DFT results

HSE06 run on monoclinic HfO2, N–H complex (N_{i}–H_{i}), charge +1, spin 1/2, about C1 symmetry, nucleus: Hf with 7 O at 2.05 to 2.33 Å and 1 N at 2.18 Å, 2.18 Å from the atom with the most spin (remark: this charge is never the stable one; the isotropic part lacks core polarization) finished: isotropic ¹⁷⁷Hf hyperfine coupling a = -12.4 MHz, axial ¹⁷⁷Hf hyperfine coupling b (A∥ = a + 2b) = 0.39 MHz